We ran DFT-LDA on In_Sn in alpha-stannous oxide (1 in 16) and found that its density of states within about 0.4 eV of the Fermi energy is 0.095 states/eV per atom.
When a neutral Pb vacancy in Mg5Pb (R32) (24-atom cell) is calculated with PBE+D3(BJ) (remark: doubtful), the density of states within about 0.4 eV of the Fermi energy is 0.449 states/eV per atom.
We ran PET-OMAD-S (machine-learned potential) on the (0001) facet of beta-silicon nitride (4.4 Å film) and found that its surface energy is 2.96 J/m^2. In experiments on Si3N4 (phase not stated), the mean surface energy is 1.8 J/m² (clean powder).
When monoclinic ordered BiSbSe0.5Te2.5 (Cm, #8) is calculated with HSE06@PBE, the calculated max. energy gap near E_F is 0.571 eV and the calculated HOMO-LUMO gap is 0.571 eV.
When the (100) facet of orthorhombic FeAlF5 (iron aluminum fluoride) (Immm, #71) (3.6 Å film) is calculated with GGA-PBEsol, the calculated electronic band gap is 0.42 eV.
When the (101) facet of tetragonal bismuth oxyselenide (I4/mmm, #139) (11.2 Å film) is calculated with LAK, the CBM depth below vacuum is 2.84 eV.
When the (10-10) facet of hexagonal tungsten mononitride (P6_3mc, #186) (10.1 Å film) is calculated with GGA-PBE, the WF is 4.84 eV. When WN (phase not stated) is measured, the work function is 5 eV (capacitor top electrode material).
When a (110) slab of nickel monoaluminide (about 8 Å thick, with Fe for the outermost Al) is calculated with vdW-DF, the magnetic moment per atom is 0.89 μB/atom.
When rhombohedral Zn3Al2S6 (zinc aluminum sulfide) (R3, #146) is calculated with r²SCAN, the lattice constant a is 6.552 Å and the cell length c is 18.34 Å.
We ran PET-MAD-S 1.6 (machine-learned potential) on Pt2GeSi (Pmc21) and found that its E_f is -0.57 eV/atom.
We ran GGA-PBE on Sr_K in orthorhombic KAgO2 (potassium silver oxide) (Cmcm, #63) (25% Sr) and found that its total spin moment m_s of the cell is 0.961 Bohr magnetons and its maximum site-projected spin moment is 0.185 Bohr magnetons.
We ran GGA-PBE on fcc tin (remark: doubtful) and found that its density of states within about 0.4 eV of the Fermi energy is 0.602 states/eV per atom.
When the (11-20) facet of trigonal FeMo2 intermetallic (P-3m1, #164) (10.9 Å film) is calculated with GGA-PBEsol, the density of states within about 0.2 eV of the Fermi energy is 0.851 states/eV per atom, the spin polarization near the Fermi level is -3.38 % and the maximum site-projected spin moment is 2.408 Bohr magnetons.
We ran PBE+D3(BJ) on the (100) surface of NaBiS2 (Fdd2) (9.9 Å film) (remark: doubtful) and found that its CBM depth below vacuum is 3.87 eV.
When W_Ti in rhombohedral SiTiN2 (R-3m, #166) (1 in 7) is calculated with PET-OMat-S (machine-learned potential), the energy of substitution is 2.88 eV.
When neutral V_Sr in tetragonal ordered Sr0.5Ca0.5 (P4/mmm, #123) (32-atom cell, Sr-rich) is calculated with r²SCAN, the E_f is 1.22 eV.